Calculated properties

We ran DFT-r2SCAN on Zr3V2Ga4 (Pnma) and found that its formation energy is -0.56 eV per atom.

When Na2MnScS4 (P2/m) is calculated with DFT-r2SCAN, the formation energy is -1.55 eV per atom.

When Li2AtBr (P3m1) is calculated with DFT-HSE06, the calculated band gap is 4.10 eV.

We ran r2SCAN+rVV10 on Ba2Cu2S3 (C2/m) and found that its nearest neighbours (Cu–S) is 2.27 Å and its nearest neighbours (Ba–S) is 3.06 Å.

We ran DFT-r2SCAN on Sn2TaNbS4 (P-6m2) and found that its colour CIELAB (L*) is 69, its colour CIELAB (a*) is 7, its colour CIELAB (b*) is 0.00 and its colour CIELAB (C*) is 7.

When TaCuSi2 (P4/nmm) is calculated with DFT-r2SCAN, the mean Bader charge (Ta) is 1.03 e, the mean Bader charge (Cu) is -0.20 e and the mean Bader charge (Si) is -0.41 e.

When strontium niobium oxynitride (P4mm) is calculated with DFT-r2SCAN, the energy above hull is 23 meV/atom, the cohesive energy is 6.27 eV/atom and the density is 5.36 g/cm³.

We ran DFT-r2SCAN on Ca5RhAu4 (P4/mmm) and found that its mean Bader basin volume (Ca) is 13.5 Å³, its mean Bader basin volume (Rh) is 29.4 Å³ and its mean Bader basin volume (Au) is 32.4 Å³.

When YGeSb (Cmcm) is calculated with DFT-r2SCAN, the states at the Fermi level is 0.25 per eV per atom.

We ran DFT-HSE06 on Dy3Au3Sb4 (I-43d) (remark: 4f levels left out) and found that its calculated band gap is 0.95 eV.

When ZrNi15Sb4 (P4/mmm) is calculated with DFT-r2SCAN, the magnetisation is 0.042 T and the spin polarisation at Fermi level is 15 %.

When ZrNi2B2 (Cmc21) is calculated with DFT-r2SCAN, the reflectance (450 nm) is 46 %, the reflectance (550 nm) is 55 %, the reflectance (633 nm) is 57 % and the reflectance (650 nm) is 57 %.